Compound; Space group; Case; Functional; Result
MgAs2; I4122; -; AM05; hole effective mass (harmonic mean over directions) 0.285 m₀
CdZn2S3; I-4m2; +2.25% biaxial strain in the (001) plane; AM05+U; hole effective mass (harmonic mean over directions) 0.385 m₀
K3VSe4; I-43m; -; DFT (PBEsol); "hole effective mass (harmonic mean over directions) 0.855 m₀; elastic stiffness c11 39.06 GPa; elastic stiffness c12 5.84 GPa; elastic stiffness c44 -4.04 GPa"
NaCaBi; F-43m; -; MS0; hole effective mass (harmonic mean over directions) 1.450 m₀